First-principles data

- BaMn2SiP in I4mm: DFT (r2SCAN) maximum magnetic moment on an individual atom 3.52 μ_B, Js 0.00 T, absolute spin polarisation at the Fermi level 0.0 %, E(lowest non-FM order) − E(FM) -235 meV per magnetic atom
- Cs2UCl6 in P-3m1: r2SCAN+rVV10 (remark: the magnetic order is undecided) maximum magnetic moment on an individual atom 1.87 μ_B, Js 0.08 T, E(lowest non-FM order) − E(FM) 0.0 meV per magnetic atom
- ThCo4Sn in F-43m: DFT (r2SCAN) (remark: the magnetic order is undecided) maximum magnetic moment on an individual atom 1.71 μ_B, Js 0.73 T, absolute spin polarisation at the Fermi level 92 %, E(lowest non-FM order) − E(FM) 0.0 meV per magnetic atom
- RuVSbO6 in P42nm: DFT (r2SCAN) maximum magnetic moment on an individual atom 1.31 μ_B, Js 0.00 T, absolute spin polarisation at the Fermi level 0.0 %
- molybdenum tetrafluoride (MoF4) in Fmmm: r2SCAN+U maximum magnetic moment on an individual atom 1.03 μ_B, Js 0.00 T
- Na3Cu2OsO6 in P-1: DFT (r2SCAN) maximum magnetic moment on an individual atom 1.31 μ_B, Js 0.00 T, E(lowest non-FM order) − E(FM) -56 meV per magnetic atom
- gadolinium oxyhydroxide (GdO(OH)) in Pca21: r2SCAN+rVV10 maximum magnetic moment on an individual atom 6.85 μ_B, Js 0.00 T, E(lowest non-FM order) − E(FM) -3 meV per magnetic atom
- CaGdMg2Au4 in P4/mmm: DFT (r2SCAN) maximum magnetic moment on an individual atom 7.10 μ_B, Js 0.52 T, absolute spin polarisation at the Fermi level 2 %, E(lowest non-FM order) − E(FM) 4 meV per magnetic atom